First-principles data

HSE predicts that palladium(II) oxide chloride (Pd2OCl2) (space group I41/amd, tetragonal) has a calculated least direct gap of 2.76 eV.
PBEsol+DMFT at 600 K with a fixed double counting gives HfFeRu4Ge2 (space group I41/amd, tetragonal) (double counting: fixed, kelvin: 600) a magnetic ions' share of the states at the poorer edge of the gap by DMFT, taken as 0 if there is no gap or a wide band sets it of 0.0 %.